Simulation summary

Crystal  Case  Method  Remark  Si-Cl bond length in the transition state (breaking bond) [angstrom]  Magnitude of the TS imaginary frequency with the slab atoms held fixed [1/cm]  q_Bader(ads) at the TS [e]  Zero-point energy contribution to the forward activation barrier [eV]
SiH3Cl* → SiH3* + Cl* on Si-terminated tetragonal MoSi2(112) with 16.9 preadsorbed Si atoms/nm²  1.24 nm² cell  rev-vdW-DF2  the layer has a lower arrangement that the search missed; the surface itself rearranges; counts from the reactant's rearranged layer  2.30  111  -0.26  -0.03
the reaction SiH2Cl* → SiH2* + Cl* on Si-terminated IrSi(011) (axes b < a < c)  -  rev-vdW-DF2  -  2.42  56  0.19  -0.01